Simulation summary

formula, symmetry, case, theory, remark, result
polar orthorhombic (Pca21) HfO₂ with Sr on 6.25% of the cation sites and Ta on 12.5% of the cation sites, -, "stress-free, one quasi-random Hf26Ta4Sr2O64 cell", r2SCAN, not checked against measurements, "B_VRH 193 GPa; isotropic aggregate shear modulus, (GV + GR)/2 100 GPa"
zirconia, "P2₁/c, monoclinic", "baddeleyite structure, axes a < b < c, β = 99°, in tension along [001], other stresses relaxed", r2SCAN, -, strain perpendicular to both the pulling direction and [010] at 1% axial extension 0.0 %; strain perpendicular to both the pulling direction and [010] at 2.5% axial extension -0.2 %; strain perpendicular to both the pulling direction and [010] at 3.8% axial extension -0.4 %; strain perpendicular to both the pulling direction and [010] at 5% axial extension -0.5 %; strain perpendicular to both the pulling direction and [010] at 6.2% axial extension -0.7 %; strain perpendicular to both the pulling direction and [010] at 7.5% axial extension -0.7 %
cubic scandium oxide, -, N interstitial defect (Nᵢ), DD-RSH-CAM, a lower state may be missing; the guest may have taken a host atom's site; a further charge may be stable; this method missed its lab check, q_min (lowest stable charge state) -3 e
otherwise uncovered (110) surface of AlSb, -, "reaction C2H5* + H* → C2H6(g) (recombinative desorption) at two top atoms that face each other across a trough (Al-C2H5 and Sb-H), 1.61 nm² cell", transition-state theory on r2SCAN+rVV10, this method missed its lab check on barriers, log10(k/s⁻¹) at 400 °C 6.1; log10(k/s⁻¹) at 550 °C 7.3; log10(k/s⁻¹) at 700 °C 8.1
bare Si₀.₅Ge₀.₅(100) in the p(2×2) buckled-dimer reconstruction, -, "O atom (bonded to O, and to Ge of the surface) of intact adsorbed O3, coverage 0.82 per nm²", r2SCAN+rVV10, "one random arrangement of the alloy; at best metastable, as a reacted form is lower", O-O bond distance 1.40 Å; O(adsorbate)-Ge(surface) bond distance 1.87 Å; vertical distance above the highest heavy atom of the adsorbate-free surface 1.3 Å
SiH3 adsorbed on Si-terminated tetragonal WSi2(112) precovered with 12.9 O per nm², -, 1.24 nm² cell, RPBE//rev-vdW-DF2, the same calculation in rev-vdW-DF2 missed its lab check on clean surfaces; the surface itself rearranges; an adsorbed state may be short-lived; may include a further rebuilding of the surface, weakening of adsorption relative to the clean surface (positive if weaker) 0.96 eV
CoCl₂* → CoCl* + Cl* on Si-precovered Co/Si-terminated CoSi(100) (13.7 Si/nm²), -, 1.17 nm² cell, r2SCAN+rVV10//rev-vdW-DF2, "the same calculation in rev-vdW-DF2 missed its lab check on clean surfaces' barriers; the surface itself rearranges; the layer rearranges into a higher form than its reference, and a lower one may exist; the saddle has no imaginary mode on a rigid slab; the slab's lower magnetic state isn't used", reverse activation barrier from the separately adsorbed products 0.96 eV
clean hexagonal La₂O₃(0001), -, "F atom (bonded to Mo; one of 3 alike) of intact adsorbed MoF6, coverage 0.83 per nm²", HSE06 ΔSCF on r2SCAN+rVV10 geometries, "not checked against measurements; partly dissociated, with a bond stretched by over 18%; at best metastable, as a reacted form is lower; a bond of the surface opens; a little less sure, as it converged slowly", F 1s binding energy minus that of F bonded to Mo in gaseous MoF₆ -3.67 eV